| formula | space group | system | theory | remark | result |
|---|---|---|---|---|---|
| amorphous In-Ga-Zn-O (In:Ga:Zn = 1:1:2) | - | O atom (bonded to 1 In, 1 Ga and 1 Zn; 2.82 Å from the defect) at an O vacancy (charge 0; the missing O was bonded to 2 In and 2 Zn; nearest metals Zn at 1.7 Å, In at 1.7 Å, In at 2.3 Å, Zn at 3.0 Å and Ga at 3.5 Å) | r2SCAN meta-GGA | not checked against measurements; a learned potential made the glass; the structure isn't a minimum in HSE06; with the core hole its sign may differ | initial-state O 1s binding-energy shift (relative to its element's mean in the defect-free film) 0.56 eV; initial-state O 1s binding-energy shift (relative to the same atom without the defect) 0.20 eV |
| bond cleavage in HN(CH3)2* yielding N(CH3)2* and H* on the Mo/N-terminated (001) facet of β-phase Mo2N | - | - | optB88-vdW//rev-vdW-DF2 | the same calculation in rev-vdW-DF2 missed its lab check | activation barrier from the adsorbed reactant 1.08 eV; energy of the transition state relative to the gas-phase reactant -0.49 eV |
| amorphous In-Ga-Zn-O (In:Ga:Zn = 1:3:6) | - | Zn atom (neighbours O at 1.93, 1.95, 2.03, 2.27 and 2.37 Å; nearest metal Zn at 2.99 Å; 3.49 Å from the defect) at an O vacancy (charge +1; the missing O was bonded to 1 In, 1 Ga and 2 Zn; nearest metals Ga at 1.8 Å, In at 2.0 Å, Zn at 2.1 Å, Zn at 2.1 Å and Zn at 3.5 Å) | r2SCAN meta-GGA | not checked against measurements; a learned potential made the glass; the isotropic part lacks core polarization; this form is never the stable one in HSE06 | isotropic ⁶⁷Zn hyperfine coupling 15.4 MHz; principal ⁶⁷Zn hyperfine value (smallest in size) 14.6 MHz; principal ⁶⁷Zn hyperfine value (middle in size) 14.8 MHz; principal ⁶⁷Zn hyperfine value (largest in size) 16.8 MHz |
| vacuum-separated ZrO2 (001) slab containing 6 cation planes and constructed from the non-centrosymmetric orthorhombic structure (space group Pca2_1) | - | polar axis c, with 4 H2O taken up on each face and 1 × (H⁺ taken off on the positive face and H⁺ added on the negative face) per 27 Å² cell | PBEsol on r2SCAN+rVV10 geometries | not checked against measurements; some molecules are loosely bound and turn easily; sensitive to the arrangement of H | vacuum level at the polarization's positive face minus that at its negative face -0.23 eV |
| HCl adsorbed on hydroxylated α-Al2O3(0001), with 15.3 bridging OH per nm² | - | coverage 0.73 per nm², reacted: split into Cl (unbound) and H (on O), 1 Cl-H bond opened | r2SCAN+rVV10 | not checked against measurements; other products may be lower | reactive adsorption energy from the gas (negative if exothermic) -1.04 eV |
| amorphous SiO2 with 4.1 OH per nm² | - | reaction [C6H4N3]* + Hf(NMe2)4 → NMe2* + [C6H4N3]Hf(NMe2)3 (Hf(NMe2)4 = tetrakis(dimethylamido)hafnium) at a full inhibitor layer of benzotriazole (bound by benzotriazole + OH* → C6H4N3* + H2O; 2.1 per nm²), less one molecule per cell,, 1.45 nm² cell | r2SCAN+rVV10 | not checked against measurements; one patch of a glass that a learned potential made; the reference layer relaxed to a lower form; the slab has a lower form | reaction energy (from the separated reactants to the adsorbed products) -1.78 eV; reaction energy (from the separated reactants to the separated products) -0.34 eV |
| ordered Si0.5Ge0.5 | F-43m | primary knock-on germanium atom, bonded to 4 Si, 144-atom cell at 0 K, kicked along [1 0.08 0.09], 55° from pointing at a bonded neighbour, on a line that passes 1.4 Å from the Si atom 4.4 Å ahead, one trajectory after a recoil of 20.6 eV | PBEsol on r2SCAN geometries | not checked against measurements | potential energy over the perfect crystal's (at the trajectory's highest frame) 14.45 eV |
| the reaction C2H2* + O* → CHC* + OH* on Rh(111) | - | - | rev-vdW-DF2 | - | C-H distance in the transition state (breaking bond) 1.44 Å; H-O distance in the transition state (forming bond) 1.22 Å; magnitude of the transition state's imaginary frequency (rigid slab) 1614 cm-1; net Bader charge on the adsorbate in the transition state -1.00 e; zero-point correction to the forward barrier -0.18 eV |